{"compound": "La2MgP2", "space_group": "P4/mbm, no. 127", "system": "(100) face, 11.5 Å film", "method": "HSE12s", "density of states within about 0.2 eV of the Fermi level [states/eV per atom]": 0.276}
{"compound": "VCo", "space_group": "Pm-3m, no. 221", "system": "(110) face, 12.1 Å film", "method": "rev-vdW-DF2", "density of states within about 0.2 eV of the Fermi level [states/eV per atom]": 1.251, "spin polarisation near the Fermi level [%]": 45.91, "largest spin moment on one atom [μB]": 1.185}
{"compound": "L21 InAu2Y", "method": "DFT (r2SCAN)", "density of states within about 0.2 eV of the Fermi level [states/eV per atom]": 0.400, "mean Fermi velocity [10⁵ m/s]": 8.982}
{"compound": "Ir4Cu", "space_group": "I4/m", "system": "(101) surface, 6.4 Å film", "method": "r2SCAN+SOC", "density of states within about 0.2 eV of the Fermi level [states/eV per atom]": 1.056}
{"compound": "Fe2PdNi6", "system": "(001) film, about 7 Å thick (on the ordered crystal's own axes)", "method": "hybrid DFT (HSE06)", "remark": "doubtful: the cells may be in different spin or electronic states, so their differences needn't come from the stated change", "density of states within about 0.2 eV of the Fermi level [states/eV per atom]": 0.263, "spin polarisation near the Fermi level [%]": -8.95, "largest spin moment on one atom [μB]": 3.426}
{"compound": "TiAu2Al", "space_group": "Fm-3m", "system": "(110) surface, 11.3 Å film", "method": "DFT (LDA)", "density of states within about 0.2 eV of the Fermi level [states/eV per atom]": 0.812}
{"compound": "Al5Ag3", "space_group": "Cm, no. 8", "system": "(010) face, 7.3 Å film", "method": "r2SCAN+SOC", "density of states within about 0.2 eV of the Fermi level [states/eV per atom]": 0.375}
{"compound": "NbZrHf2N3", "space_group": "R3m, no. 160", "method": "DFT-PBEsol", "density of states within about 0.2 eV of the Fermi level [states/eV per atom]": 0.463}
{"compound": "VNbB", "space_group": "I4/mmm, no. 139", "system": "(001) face, 13.0 Å film", "method": "r2SCAN+D3(BJ)", "density of states within about 0.2 eV of the Fermi level [states/eV per atom]": 0.699}
{"compound": "IrMo", "system": "thin (110)-oriented layer, about 10 Å thick ({100} on the underlying cubic axes), with Cu for the outermost Ir", "method": "vdW-DF", "density of states within about 0.2 eV of the Fermi level [states/eV per atom]": 0.989}
{"compound": "AuSrP", "space_group": "Immm, no. 71", "method": "optB88-vdW", "density of states within about 0.2 eV of the Fermi level [states/eV per atom]": 0.074}
{"compound": "Hf2TiIrO8", "system": "(010) film, about 10 Å thick ({110} on the underlying tetragonal axes), with S for the outermost O", "method": "DFT-PBEsol", "density of states within about 0.2 eV of the Fermi level [states/eV per atom]": 0.298, "spin polarisation near the Fermi level [%]": -69.09, "largest spin moment on one atom [μB]": 0.430}
{"compound": "Pt4Mo", "space_group": "I4/mmm, no. 139", "method": "v2-sregTM", "density of states within about 0.2 eV of the Fermi level [states/eV per atom]": 0.982}
{"compound": "GaInZn", "space_group": "C2/m, no. 12", "method": "DFT-PBEsol", "density of states within about 0.2 eV of the Fermi level [states/eV per atom]": 0.356}
{"compound": "Hf4O", "system": "thin (010)-oriented layer, about 14 Å thick, with Zr for the outermost Hf", "method": "DFT (r2SCAN)", "density of states within about 0.2 eV of the Fermi level [states/eV per atom]": 0.742}
{"compound": "GaCu2LaGe", "space_group": "P4/nmm, no. 129", "system": "(100) face, 8.4 Å film", "method": "HISS", "density of states within about 0.2 eV of the Fermi level [states/eV per atom]": 0.575}
{"compound": "FeMo2Ta3", "space_group": "P4/mmm, no. 123", "method": "DFT (r2SCAN)", "density of states within about 0.2 eV of the Fermi level [states/eV per atom]": 0.643, "spin polarisation near the Fermi level [%]": 22.53, "shear modulus (Hill average) [GPa]": 81.62, "Young's modulus (Hill average) [GPa]": 218.4, "elastic constant C11 [GPa]": 366.7, "elastic constant C12 [GPa]": 151.1}
{"compound": "Pd2ScLa", "space_group": "P4/mmm, no. 123", "system": "(110) face, 4.8 Å film", "method": "DFT (r2SCAN)", "density of states within about 0.2 eV of the Fermi level [states/eV per atom]": 0.719}
{"compound": "NiTaHfSi2", "space_group": "C2/m, no. 12", "system": "(010) face, 3.8 Å film", "method": "SOGGA", "density of states within about 0.2 eV of the Fermi level [states/eV per atom]": 0.579}
{"compound": "LaPdCuSn2", "space_group": "P21/m", "system": "(010) surface, 6.7 Å film", "method": "DFT-PBEsol", "density of states within about 0.2 eV of the Fermi level [states/eV per atom]": 0.779}
{"compound": "AlAuNb", "space_group": "P63/mmc, no. 194", "system": "(11-20) face, 8.8 Å film", "method": "DFT-PBEsol", "density of states within about 0.2 eV of the Fermi level [states/eV per atom]": 0.738}
{"compound": "Ba2MgAu", "system": "(110) film, about 8 Å thick (on the ordered crystal's own axes), with Cu for the outermost Au", "method": "rev-vdW-DF2", "density of states within about 0.2 eV of the Fermi level [states/eV per atom]": 1.152}
{"compound": "Ga3CuBa", "space_group": "I4mm, no. 107", "method": "DFT (LDA)", "density of states within about 0.2 eV of the Fermi level [states/eV per atom]": 0.420}
{"compound": "Co2N", "space_group": "Pnnm, no. 58", "method": "DFT-PBEsol", "remark": "doubtful: the average over energy may be far from the value at the Fermi level itself, and can even change the other way", "density of states within about 0.2 eV of the Fermi level [states/eV per atom]": 0.876}